Simulation summary

Within r2SCAN, SrNb7Mo2NS17 in Cm is found to have a ρ of 4.07 g/cm^3, a decomposition energy ΔE<sub>d</sub> (compound minus competing phases) of 43 meV atom⁻¹, a cohesive energy of the solid of 5.29 eV/atom and a density of states at the Fermi energy of 0.22 per eV per atom.

Ni<sub>5</sub>Ir<sub>2</sub>Al<sub>5</sub>Si<sub>3</sub> in R3m, rhombohedral was studied in r2SCAN, where its ρ equals 7.89 g/cm^3, its decomposition energy ΔE<sub>d</sub> (compound minus competing phases) equals 65 meV atom⁻¹, its cohesive energy of the solid equals 5.26 eV/atom and its density of states at the Fermi energy equals 0.31 per eV per atom.